[r2SCAN+rVV10] Cu₂P₂O₇ [P2₁/m]: calculated smallest direct gap = 1.85 eV
[r²SCAN] Rh₃O₅(OH) [Pmn2₁]: shear modulus = 108 GPa, Young's modulus = 278 GPa
[r2SCAN+rVV10] LaGa₃O₆ [Pna2₁]: density ρ = 5.49 g/cm3, atomization energy per atom = 5.54 eV/atom
[r2SCAN+rVV10] SbSiSe₄ [C2/c]: ΔE_f = -0.36 eV/atom
[derived from VASP (BEEF-vdW) and from the RPA on formation and cohesion (on r2SCAN's orbitals)] LaCuAl [P-62m]: discrepancy in energy of formation between the random-phase approximation and the exchange-correlation functional = 0.01 eV/atom
[r²SCAN] K₃Na(SeS)(CO₃) [P3m1]: ΔE_f = -1.53 eV/atom
[r²SCAN] Mg3Ga2O4 [P1]: calculated smallest direct gap = 0.52 eV
[r2SCAN+U] hematite (Fe₂O₃): bulk modulus K = 215 GPa [lab value: bulk modulus = 222 GPa (haematite, 298 K, with K' = 4.53)]
[G₀W₀@HSE06] CuAlCrO4 [C2/c], start: HSE06: E_g (G0W0/HSE06) = 3.50 eV, smallest same-spin direct gap from G0W0 on top of HSE06 = 3.51 eV, energy separation between spin-up and spin-down conduction band minima from one-shot GW on HSE06 = 2.21 eV, splitting between majority- and minority-spin valence band edges in HSE06-based G0W0 = 0.79 eV
[r²SCAN] PtV₂O₆ [P4₂/mnm]: ΔE_f = -1.98 eV/atom
[r²SCAN] Pd₉Pb [P4/mmm] (remark: the magnetic order is undecided): maximum local magnetic moment = 0.44 Bohr magnetons, magnetization = 0.14 T, unsigned degree of spin polarisation at E_F = 51 %, E(lowest non-FM order) − E(FM) = 0.0 meV per magnetic atom
[r2SCAN+rVV10] SnS₂ [P4₂/nmc]: shear modulus = 15 GPa, Young's modulus = 38 GPa